Computed values

| Crystal | System | Theory | Remark | Result |
|---|---|---|---|---|
| amorphous HfO2 with 6.7 OH per 100 Å² of surface | reaction HfCl4 → HfCl3* + Cl* at a full inhibitor layer of butyl(dimethylamino)dimethylsilane (bound by SiMe2(nBu)(NMe2) + H* → SiC6H15* + C2H7N; 2.5 per nm²), 1.19 nm² cell, gas at 10 Pa | transition-state theory on optB88-vdW//r2SCAN+rVV10 | not checked against measurements; from a constrained structure, not a true saddle; one patch of a glass that a learned potential made; the top may be a constrained point on the way into the layer; the top of the way in, as none of the reaction's own was located; with estimated vibrations | Arrhenius activation energy for reaction from the adsorbed state (250 °C) 1.53 eV; log10[k(250 °C)/s⁻¹] for the adsorbed precursor state reacting -3.9; log10 of the reaction probability at 250 °C -14.7 |
| methylated amorphous SiO2 with 2.8 × 10¹⁴ Si-CH3/cm² and 1.4 × 10¹⁴ OH/cm² (SiOCH model) | reaction CCTBA → Co2(CO)5(C6H10)* + CO (CCTBA = dicobalt hexacarbonyl tert-butylacetylene), 1.45 nm² cell, gas at 10 Pa | transition-state theory on HSE06-D3(BJ)//r2SCAN+rVV10 | r2SCAN+rVV10 missed its lab check on sticking probabilities; from a constrained structure, not a true saddle; one patch of a glass that a learned potential made; the slab may have a lower form; with estimated vibrations | Arrhenius activation energy for reaction from the adsorbed state (250 °C) 1.40 eV; log10[k(250 °C)/s⁻¹] for the adsorbed precursor state reacting -2.1; log10 of the reaction probability at 250 °C -13.5 |
| TiN (100), bare | reaction Mo(CO)6 → Mo(CO)5* + CO* at a full inhibitor layer of 1-octanethiol (bound by OctSH → C8H17S* + ½ H2; 5.6 per nm²), 1.78 nm² cell, gas at 10 Pa | transition-state theory on r2SCAN+rVV10 | not checked against measurements; from a constrained structure, not a true saddle; other bonds change too; with estimated vibrations | Arrhenius activation energy for reaction from the adsorbed state (250 °C) 8.56 eV; log10 of the prefactor of the reaction from the adsorbed state in s⁻¹ at 250 °C 10.6; log10[k(250 °C)/s⁻¹] for the adsorbed precursor state reacting -71.8; log10 of the reaction probability at 250 °C -86.3 |
| bare tungsten(110) | reaction [C6H5N]H* + Ta(NMe2)5 → [C6H5N]Ta(NMe2)4* + HNMe2 (Ta(NMe2)5 = pentakis(dimethylamido)tantalum) at a full inhibitor layer of aniline (bound by aniline → C6H6N* + ½ H2; 2.7 per nm²), 1.48 nm² cell, gas at 10 Pa | transition-state theory on r2SCAN+rVV10 | not checked against measurements; with estimated vibrations | Arrhenius activation energy for reaction from the adsorbed state (250 °C) 1.78 eV; log10 of the prefactor of the reaction from the adsorbed state in s⁻¹ at 250 °C 9.6; log10[k(250 °C)/s⁻¹] for the adsorbed precursor state reacting -7.6; log10 of the backward rate constant (s⁻¹) at 250 °C 7.5; log10 of the reaction probability at 250 °C -18.4 |